Computed values

crystal; space group; case; functional; remark; result; measured
FeGaO3; R32; -; r²SCAN; not the ground state; maximum site-projected spin moment 3.901 Bohr magnetons; FeGaO3 (Pc2_1n, Pna21): ordered moment = 3.9 μB (for Fe, Fe1 site)
anatase HfO2; -; -; LDA; -; "wavenumber of the lowest-lying optical phonon at the Brillouin zone centre (negative if imaginary) 118.5 cm⁻¹; ⟨ε_∞⟩ 4.165; n_avg (long-wavelength limit, mean over directions) 2.041; linear birefringence (e-ray index minus o-ray index) -0.026"; HfO2 (phase not stated): electronic permittivity = 4 (refractive index squared), refractive index = 1.95 (infrared)
Zr2Ti3N5; R-3m; +1% uniaxial strain along [1-100]; PET-OMat-S (machine-learned potential); -; "E_strain 1.050 meV atom⁻¹; uniaxial stress σ (positive in tension) 3.172 GPa"; -
AlIn3N4; Pm-3m; -; WC; -; calculated E_gap 0.6 eV; -
alpha-PtO2; P-3m1; ε_biax = +3.6% in the (0001) plane, all other strains zero; GW (G0W0@PBE); -; calculated E_g (direct) 2.806 eV; -
rutile VO2; P42/mnm; +1.6% isotropic strain within the (100) plane; PBEsol; -; "cell length c 2.851 Å; calculated density 4.708 g/cm³; avg. NN distance r_NN 1.917 Å; smallest first-neighbour distance of oxygen 1.917 Å; largest O–ligand distance in the first coordination shell 1.924 Å; strain perpendicular to the (100) plane -2.008 %"; "unstrained VO2 (C4 (rutile type), P42/mnm): density = 4.65 g/cm³; unstrained VO2 (VO2 (R), rutile, P42/mnm): a = 4.554, c = 2.85 Å"
tetragonal SrTiO3; -; +0.75% isotropic strain within the (001) plane; rigid-ion Morse (force field); doubtful; "E_strain 1.079 meV atom⁻¹; direction-averaged in-plane stress σ_ip (positive for tension) 1.872 GPa"; -
VMn3O8; Pmmm; +1% isotropic strain within the (010) plane; PBE; -; magnetization M 0.3 Bohr magnetons per atom; -
WSSe; Pm; -3.6% isotropic strain within the (001) plane; r2SCAN+D3(BJ)-ATM; -; average volume per atom 18 Å^3/atom; -
zinc-blende ZnS; -; -2% isotropic strain within the (111) plane; PBE; -; "E_strain 8.071 meV atom⁻¹; direction-averaged in-plane stress σ_ip (positive for tension) -3.119 GPa"; -
WHfTe4; -; sheet, on the lattice of WMoTe4; revPBE; -; electron work function 4.7 eV; -
VSnS4; P-3m1; -; PBE+D3(BJ); -; "DOS near E_F (about ±0.4 eV) 0.400 states/eV per atom; spin polarization ratio near the Fermi energy 78.30 %; maximum site-projected spin moment 1.136 Bohr magnetons"; -
MnZrO3; R3c; -3% isotropic strain within the (0001) plane; PBE; doubtful; direction-averaged hole mass m_h (harmonic mean) 6.141 m0; -
Ge5C3; Cm; +1.5% isotropic strain within the (001) plane; GFN1-xTB (tight binding); -; calculated E_gap 0.0 eV; -
LaGdCuO4; I4mm; ε_biax = +1.5% in the (001) plane, all other strains zero; PBE; -; "avg. NN distance r_NN 2.197 Å; smallest first-neighbour distance of copper 2.012 Å; largest Cu–ligand distance in the first coordination shell 2.012 Å"; -
AgCrSnS4; P2/m; -; PET-OMat-S (machine-learned potential); -; wavenumber of the lowest-lying optical phonon at the Brillouin zone centre (negative if imaginary) 28.79 cm⁻¹; -